DFT results

TASK run on interstitial O at the interface between SiO2 and Si0.5Ge0.5(001) strained to the Si lattice, in a-SiO2, 3.7 Å from interface 2, nearest neighbours 1 O + 1 Si (q = 0) and 2 Si (q = -2) (remark: one site in one model; shallow levels aren't counted; its depth differs with its charge) finished: stable charge state q for E_F anywhere in the Si0.5Ge0.5 band gap = -2 e